First-principles data

compound & symmetry & case & measured & functional & remark & result \\
\hline
cadmoselite (CdSe) & - & +0.75% uniaxial strain parallel to [11$\bar{2}$0] & unstrained CdSe (α, P63mc): band gap = 1.74 eV (298 K) & TPSSh & - & calculated smallest direct gap 1.386 eV \\
tetragonal Sc$_2$NbZn & P4/mmm & fixed Sc$_2$ZrZn cell & - & DFT-PBEsol & without LO-TO splitting & highest zone-center phonon frequency 204 cm⁻¹ \\